titanium monosilicide [Pnma, orthorhombic], substitutional Al impurity at the Si site (AlSi) | LAK + defect scattering theory (remark: not checked against measurements; only the initial slope, as a whole at.% may add far less) | isotropic average of the dilute-limit defect resistivity per at.% 5.54 μΩ cm per at.%
reaction of [HfCl3(OH)3]²⁻ with Cl⁻ and H⁺ in water to give [HfCl4(OH)2]²⁻ and H2O | ωB97M-V/SMD//B3LYP-D4 with no outer waters and a literature proton hydration energy (remark: not checked against measurements, and ωB97M-V/SMD's mean absolute error on binding constants is 8.1 log units) | decadic logarithm of K_eq at 25 °C 8.1 | Δ_rG° at 25 °C -46.0 kJ/mol
β-Si3N4 [P63/m], Cd on Si's site, net spin 2 μB at charge 0 and 1 μB at charge -1 | HSE06 (remark: the spin is unsure; from an extrapolated curve; such barriers missed their lab check, and real ones can be far lower) | ΔE_b for hole capture, q = -1 (classical, from potential energy curves along the configuration coordinate) 0.02 eV | Marcus barrier for hole capture in charge state -1 0.00 eV
monoclinic zirconia [P2_1/c, monoclinic], substitutional Rh impurity at the Zr site (RhZr) | DD-RSH-CAM | nearest-neighbor Rh-O distance (charge state 0) 1.90 angstrom | magnitude of the Rh displacement from its lattice site for defect charge 0 0.26 angstrom | nearest-neighbor Rh-O distance (charge state -1) 1.96 angstrom | magnitude of the Rh displacement from its lattice site for defect charge -1 0.31 angstrom | nearest-neighbor Rh-O distance (charge state -2) 2.01 angstrom | magnitude of the Rh displacement from its lattice site for defect charge -2 0.34 angstrom
HfSiO4 [I41/amd], interstitial Ru | DD-RSH-CAM (remark: a lower state may be missing; this method missed its lab check on levels) | emission bandwidth at 300 K for hole capture by a center of charge +1 0.88 eV
ZB indium phosphide, substitutional Sn impurity at the In site (SnIn) | DD-RSH-CAM (remark: this method missed its lab check) | most positive stable charge state 1 e | minimum stable charge q_min 0.00 e
tantalum nitride [Fm-3m, cubic], random distribution of H on the N sublattice, 12% of N sites, equivalent to 5.8 per 100 total lattice sites | PBEsol (remark: the perfect host distorts too; part may come from the host's own distortion) | r.m.s. atomic displacement √⟨u²⟩ relative to the lattice sites 0.13 angstrom | largest principal strain against the perfect crystal at equal volume (in any cell, uncertain by up to 2 points) 0.9 %
gas-phase reaction SiFI3 → SiFI2 + I | a collision-limit estimate on ωB97M(2)//PBE0-D3(BJ) with Lindemann falloff (remark: not checked against measurements) | log10 of the upper limit to the rate constant in s⁻¹ at 300 °C in 100 Pa of N2 -11.2
Cu2Cd Laves phase [P6_3/mmc, hexagonal] | RPBE + Boltzmann transport (remark: the same calculation in r2SCAN missed its lab check) | ρ_a(373 K), phonon-limited 8.71 μΩ-cm | ρ_ph along the c axis at 373 K 10.5 μΩ-cm | phonon-limited electrical resistivity at 373 K, averaged over directions 9.23 μΩ-cm
a-Hf2Si2O5N2, reaction Si-O + HF → Si-F + H-O of one molecule with one Si-O bond, averaged over 2 representative bonds | PBE0-D3(BJ) on r2SCAN+rVV10 geometries (remark: barely checked against measurements; a learned potential made the glass; probably about 0.2 eV too low, to judge by coupled cluster on molecules; the search is unsure in glasses with a metal; many such bonds gave no path; the molecule may have easier ways to react; at some sites the attacked bond doesn't fully break; at some sites a higher saddle may lie on the way; at some sites it includes the molecule's move from another atom, where it may react more easily) | E_TS − E(lowest state of the molecule beside the bond) 1.34 eV
4H-silicon carbide, pair made of a substitutional B impurity at the C site and a substitutional F impurity at the C site (BC–FC), 4H polytype, charge +2, on the C site with 4 Si at 1.89 Å and the C site with 4 Si at 1.88 to 1.90 Å, atom: Si with 2 C at 1.82 to 1.83 Å and 1 B at 1.84 Å, 1.8 Å from the defect | r2SCAN | ground-state Bader charge of Si 2.40 e | shift in the QTAIM atomic charge of Si from its value in the defect-free crystal -0.34 e
IGZO [P2/m, monoclinic], pair made of a F interstitial and a H interstitial (F_i–H_i), Ga and Zn ordered in rows, charge +1, spin 1/2, about C1 symmetry, nucleus: O with 1 Ga at 1.91 Å and 2 Zn at 2.01 to 2.02 Å, with the most spin | HSE06 (remark: a lower, rearranged state exists) | ¹⁷O A-tensor eigenvalue of smallest magnitude 35.6 MHz | ¹⁷O HFC principal value A_ii (second largest in magnitude) 35.8 MHz | largest-magnitude principal value of the ¹⁷O hyperfine tensor -250 MHz | A_iso^core(¹⁷O) 82.4 MHz
Nb7Ru6B8 [P6/m, hexagonal], relaxed using the r2SCAN functional | r2SCAN + SOC | Sharvin conductance per unit area through the (0001) plane 0.464 ×10¹⁵ S/m² | Sharvin conductance per unit area through the (10-10) plane 0.210 ×10¹⁵ S/m² | Sharvin conductance per unit area through the (11-20) plane 0.208 ×10¹⁵ S/m² | Sharvin conductance per unit area through the (10-11) plane 0.443 ×10¹⁵ S/m²
gaseous Ta(SH)2, name: bis(sulfanyl)tantalum | ωB97M-V//ωB97X-D3(BJ) (remark: a ground state's spin is unsure) | multiplicity of the most stable spin state 2
alpha-Al2O3 [R-3c], Bi on Al's site | DD-RSH-CAM | nearest-neighbor Bi-O distance (charge state -1) 2.12 angstrom | magnitude of the Bi displacement from its lattice site for defect charge -1 0.59 angstrom | nearest-neighbor Bi-O distance (charge state -2) 2.12 angstrom | magnitude of the Bi displacement from its lattice site for defect charge -2 0.73 angstrom | nearest-neighbor Bi-O distance (charge state -4) 2.15 angstrom | magnitude of the Bi displacement from its lattice site for defect charge -4 0.88 angstrom
L10 PdZn [P4/mmm] | LAK (remark: not checked against measurements) | Sharvin conductance per unit area through the (001) plane 0.916 ×10¹⁵ S/m² | Sharvin conductance per unit area through the (100) plane 0.631 ×10¹⁵ S/m² | Sharvin conductance per unit area through the (110) plane 0.540 ×10¹⁵ S/m² | Sharvin conductance per unit area through the (101) plane 0.701 ×10¹⁵ S/m² | Sharvin conductance per unit area through the (111) plane 0.666 ×10¹⁵ S/m² | direction-averaged specific Sharvin conductance 0.688 ×10¹⁵ S/m²